Calculations on Si5C (space group P-6m2) with DFT (PBEsol) yield a mean density of states in a window of roughly ±0.4 eV centred on E_F of 0.154 states/eV per atom.